First-principles data

When the reaction O-GaMe2* + H2O + H2O → O-GaMe(OH)* + CH4 + H2O (co-reactant's ligand exchange; following O-H* + GaMe3 → O-GaMe2* + CH4; the grafted Ga is bonded to one O and one OH of the surface) on hydroxylated α-cristobalite SiO2(101) with 4.9 single silanols per nm² (1.63 nm² simulation cell) is calculated with RPBE//r²SCAN+rVV10 (remark: not checked against measurements), the energy of co-adsorbing both molecules ahead of reaction (negative when bound) is -0.89 eV, the energy of reaction between isolated reactants and isolated products is -1.13 eV, the reaction energy from separated reactants to adsorbed products, before desorption is -1.45 eV and the E(both gaseous products desorbed) − E(both adsorbed) is 0.33 eV.
We ran RPBE//PBE0-D3(BJ) on the gas-phase reaction Al(C2H5)2Br → Al(C2H5)(CH2)Br + CH3 (remark: not checked against measurements) and found that its reaction enthalpy ΔrH at T = 298 K is 310.7 kJ mol⁻¹.
When wurtzite AlN with Sc on 41.7% of the cation sites, with the dopants confined to every second basal plane (stress-free, Al28Sc20N48 cell) is calculated with r²SCAN+rVV10, the effective coordination of Sc atoms is 3.9, the average bond length lav of Sc is 2.045 angstrom, the effective coordination of Al atoms is 3.9, the average bond length lav of Al is 1.930 angstrom, the effective coordination of N atoms is 3.8 and the average bond length lav of N is 1.968 angstrom.
We ran optB88-vdW//rev-vdW-DF2 on cleavage of fluorine from surface-bound SiCl3F, with SiCl3 and F both staying adsorbed, on NiSi2(111) terminated by silicon (remark: the same calculation in rev-vdW-DF2 missed its lab check; only an estimate, as no saddle converged) and found that its activation energy from the adsorbed reactant is 0.80 eV and its ETS − E(gas-phase reactant) is 0.31 eV.
When the post-reaction complex for the gas-phase ligand metathesis RhCl(PF3)2 + Zn(C2H5)2 → Rh(C2H5)(PF3)2 + Zn(C2H5)Cl (singlet state) is calculated with PBE0-D3(BJ)//ωB97X-D3(BJ) (remark: not checked against measurements), the H − H(separated reactants) at 298 K is -168.0 kJ mol⁻¹.
We ran r²SCAN ΔSCF on a Ga atom (neighbours O at 1.82, 1.82, 1.87 and 1.89 Å; nearest metal Ga at 2.93 Å; 2.61 Å from the defect) at interstitial H (charge +1; as a hydroxyl; nearest metals Ga at 2.4 Å, Zn at 2.6 Å, Ga at 2.6 Å, Ga at 3.1 Å and Zn at 3.1 Å) in amorphous form of InGaZnO4 (remark: not checked against measurements; a learned potential made the glass; without the cell's charged background, about 0.2 eV higher per unit of positive charge) and found that its Ga 2p BE shift vs. mean Ga BE of the defect-free film is 0.48 eV.
When the gas-phase silylation reaction TiI4 + Si2Cl6 → Ti(SiCl3)I3 + SiCl3I is calculated with transition-state theory with Eckart tunneling on ωB97M-V//ωB97X-D3(BJ) (remark: not checked against measurements), the log10 k_HPL at 100 °C (k in cm³/molecule/s) is -47.3, the log10 k_HPL at 200 °C (k in cm³/molecule/s) is -40.7, the log10 k_HPL at 300 °C (k in cm³/molecule/s) is -36.3 and the log10 k_HPL at 400 °C (k in cm³/molecule/s) is -33.1.
We ran PBEsol on r²SCAN geometries on slip on (100) with slip vector [001] in Ta (Im-3m) (remark: not checked against measurements) and found that its γus (normal relaxation only) is 2502 mJ/m².
When a Ga atom (bonded to 4 O at 1.83 to 1.89 Å) (the higher in coupling of 2 such) in amorphous In-Ga-Zn oxide (In:Ga:Zn = 1:2:1) (defect-free, quenched sample 4) is calculated with r2SCAN meta-GGA (remark: such values missed their lab check; a learned potential made the glass), the C_Q(⁷¹Ga) is 24.4 MHz and the quadrupolar asymmetry parameter ηQ is 0.57.
We ran PBE0-D3(BJ) on the gas-phase reaction InMe2(NH2) → InMe2 + NH2 (remark: not checked against measurements) and found that its BDE at 298 K is 309.0 kJ mol⁻¹ and its entropy of reaction at 298 K and 1 bar is 154 J/(mol K).
We ran HSE06 hybrid DFT on a silicon–nitrogen divacancy (V(Si)–V(N)) in sinoite (Si2N2O) (most stable configuration of each charge state) (remark: the supercell may bias an open shell's anisotropy; not checked against measurements) and found that its rate of change of the formation energy with equibiaxial tensile strain in (001), charge +1, Fermi level at the top of the valence band is -8 meV/% and its strain derivative of the defect formation energy under uniaxial tension along [100], charge state +1, Fermi level at the VBM is 0 meV/%.
We ran RPBE//r²SCAN+rVV10 on the reaction WF5* → WF4* + F* (further dissociation; following WF6 → WF5* + F*; the grafted W is bonded to three Ru of the surface) on pristine Ru(0001) surface (1.01 nm² simulation cell) (remark: not checked against measurements) and found that its energy of the products relative to the reactants is -0.48 eV.